formula & symmetry & case & functional & remark & result \\
\hline
hexagonal BN & - & H-Mg pair (H_i–Mg_B), at the measured lattice, charge -1, spin 1/2, about Cs symmetry, nucleus: N with 3 B at 1.43 to 1.48 Å, 1.48 Å from the atom with the most spin, mean of 2 alike & r2SCAN on HSE06 geometries & this charge is never the stable one & ¹⁴N NQCC -0.49 MHz; local spin population from Voronoi analysis 0.043 electrons \\
wurtzite AlN & P63mc & N-Si pair (N_i–Si_Al), charge -1, spin 1/2, about C1 symmetry, nucleus: N with 1 N at 1.47 Å, 1 Si at 1.71 Å and 3 Al at 2.00 to 2.22 Å, part of the defect, 1.71 Å from the atom with the most spin & r2SCAN on HSE06 geometries & this charge is never the stable one & ¹⁴N NQCC 5.53 MHz; local spin population from Voronoi analysis -0.001 electrons \\
B1 MgO & - & H-N pair (H_i–N_O), charge -1, spin 1/2, about Cs symmetry, nucleus: N with 6 Mg at 2.03 to 2.06 Å, part of the defect, 3.43 Å from the atom with the most spin & r2SCAN on HSE06 geometries & this charge is never the stable one & ¹⁴N NQCC -0.05 MHz; local spin population from Voronoi analysis -0.002 electrons \\
wurtzite GaN & P63mc & N-Mn pair (N_i–Mn_Ga), charge +1, spin 2, about Cs symmetry, nucleus: N with 1 N at 1.27 Å, 2 Ga at 2.01 Å and 1 Mn at 2.03 Å, part of the defect, 2.03 Å from the atom with the most spin & r2SCAN on HSE06 geometries & a state with opposed spins is lower; not HSE06's ground state & ¹⁴N NQCC -1.79 MHz; local spin population from Voronoi analysis 0.218 electrons \\
beta-Si3N4 & P63/m & Os-on-Si substitution (Os_Si), charge -1, spin 1/2, about Cs symmetry, nucleus: N with 2 Si at 1.67 Å and 1 Os at 1.89 Å, 1.89 Å from the atom with the most spin & r2SCAN on HSE06 geometries & - & ¹⁴N NQCC 0.54 MHz; local spin population from Voronoi analysis 0.049 electrons \\
cubic Y2O3 & Ia-3 & Hf on Y's site next to N on O's site, charge -1, spin 1/2, on the Y site with 6 O at a mean 2.28 Å, about C1 symmetry, nucleus: N with 1 Hf at 2.03 Å and 3 Y at 2.31 to 2.34 Å, part of the defect, 5.4 Å from the atom with the most spin & r2SCAN on HSE06 geometries & the sign means little, as η is near 1 & ¹⁴N NQCC -0.94 MHz \\